r2SCAN run on rhombohedral Pb₂Sn₂SeTe₃ [R3m, no. 160] finished: formation energy = -0.42 eV atom⁻¹
revTPSS run on monoclinic ScAgSSe [Cm, no. 8] (remark: doubtful: it includes the strain energy of another functional's geometry) finished: formation energy = -1.17 eV atom⁻¹
PET-OMat-S (machine-learned potential) run on Pd2CuIn [P4/mmm] finished: formation energy = -0.40 eV atom⁻¹
PBEsol run on Zn2HfO4 [Pbam] finished: formation energy = -2.27 eV atom⁻¹